Computed values

vdW-DF2 run on Hf2TiN [Immm], (010) surface, 8.1 Å film finished: calculated band gap = 0.00 eV
HLE16 run on B5P2AsBiSb [P1] finished: calculated band gap = 1.27 eV
r2SCAN+SOC run on B2 ScAu, (110) facet, 9.5 Å film finished: calculated band gap = 0.00 eV; vs measured: bulk ScAu (CsCl type, Pm-3m): band gap = 0 eV (a metal, no gap)
DFT-HSE06 run on LaNiIn [P-62m], (10-10) facet, 12.8 Å film finished: calculated band gap = 0.00 eV
DFT-HSE06 run on AuAg4, (001)-oriented film, about 10 Å thick ({100} on the underlying cubic axes) finished: calculated band gap = 0.00 eV
DFT-HSE06 run on Ag4Cu, (001)-oriented film, about 9 Å thick ({111} on the underlying cubic axes), with Au for the outermost Ag finished: calculated band gap = 0.00 eV
DFT-HSE06 run on Hf4AuC2P [P-6m2], (11-20) facet, 8.3 Å film finished: calculated band gap = 0.00 eV
DFT-HSE06 run on MoCo2 [Cmcm], (001) surface, 6.1 Å film finished: calculated band gap = 0.00 eV
DFT-HSE06 run on CoAuSn4, (10-10)-oriented film, about 8 Å thick ({211} on the underlying cubic axes), with Sb for the outermost Sn finished: calculated band gap = 0.00 eV
HISS run on CuAu-type NbIr, (101) facet, 6.9 Å film finished: calculated band gap = 0.00 eV; vs measured: bulk NbIr (phase not stated): band gap = 0 eV (a metal, no gap)
DFT-HSE06 run on AgCu5 [Amm2], (110) facet, 4.4 Å film finished: calculated band gap = 0.00 eV
DFT-PBEsol run on Si3Ge5 [Amm2] finished: calculated band gap = 0.00 eV
HISS run on InAl3P4 [Cm], (010) facet, 3.9 Å film finished: calculated band gap = 3.22 eV
DFT-PBEsol run on SrIr2In2 [I4/mmm], (100) facet, 9.0 Å film finished: calculated band gap = 0.00 eV
DFT-HSE06 run on Ba2AuSe [Cmcm], (001) facet, 11.8 Å film finished: calculated band gap = 0.00 eV
HSE12s run on layered LiMoO2 [R-3m] finished: calculated band gap = 0.00 eV
vdW-DF run on Sc3Ga [P63/mmc] finished: calculated band gap = 0.00 eV
B3PW91 run on Ba3Pb5O8 [I4mm] finished: calculated band gap = 2.79 eV
DFT-HSE06 run on Pt2Cu [Cmcm], (010) facet, 11.5 Å film finished: calculated band gap = 0.00 eV
HSEsol run on RuPdGa2 [P4/mmm] finished: calculated band gap = 0.00 eV
DFT-HSE06 run on NdSb2O4I [P4/mmm] finished: calculated band gap = 1.37 eV
DFT-r2SCAN run on MgNbPt2 [P4/mmm], (110) surface, 4.0 Å film finished: calculated band gap = 0.00 eV
HISS run on Ag2SiSe3 [Cmc21] finished: calculated band gap = 2.03 eV
TM run on RhPtPd4 [C2/m], (001) surface, 12.6 Å film finished: calculated band gap = 0.00 eV